First-principles data

[r²SCAN] GaP, N-on-P substitution next to interstitial H, charge +1, atom: P with 4 Ga at 2.29 to 2.40 Å, 3.4 Å from the defect: ground-state Bader charge of P = -0.79 e, change in P Bader charge relative to the perfect crystal = 0.01 e
[r²SCAN] InP, Mg-on-In substitution next to antisite P on the In sublattice, net charge -1 e: Bader charge on a single P atom at 4.7 Å from the defect centre = -0.82 e, Bader charge on a single P atom at 4.9 Å from the defect centre = -1.05 e, Bader charge on a single P atom at 5.3 Å from the defect centre = -0.82 e
[r²SCAN] Ti2N (space group P42/mnm), bound P–vacancy pair, with the vacancy on the N site,, P at a site neighboring 6 Ti: net Bader charge of phosphorus = -2.22 e, P Bader volume = 21.2 Å³
[r2SCAN on r2SCAN+rVV10 geometries] bare Co(0001) surface, P atom (bonded to 3 Co of the surface) of reacted PCl3 (split into P (on Co) and 3 × Cl (on Co)), adsorbed at an areal density of 1.19/nm² (remark: other products may be lower): ground-state Bader charge of P = -0.27 e, final-state Bader charge of P, including the core-hole charge = -0.59 e, adsorbate's uptake of Bader electrons in response to core ionisation (overstates the charge transfer) = 1.32
[r²SCAN] Pt (space group Fm-3m), P_Pt at the (111) CTB: Q_Bader(P), site nearest the fault plane = 0.54 e, nearest-neighbor distance of P on the site nearest the fault plane = 2.33 angstrom, net atomic charge of P from Bader analysis, far from the fault = 0.43 e, P nearest-neighbour distance far from the fault plane = 2.284 angstrom, V_rel (far from the fault) = 1.5 Å³
[r²SCAN] excess P atom in non-crystalline Ru50Zr50, starting positions at the largest voids, after relaxation, mean over sites (remark: a learned potential made the glass): net atomic charge of P at its resting site from Bader analysis = -1.25 e, atomic volume of P at its relaxed site from Bader analysis = 18.2 Å³, magnetic moment of P at its equilibrium site = 0 μ_B, dNN of P at its relaxed site = 2.30 angstrom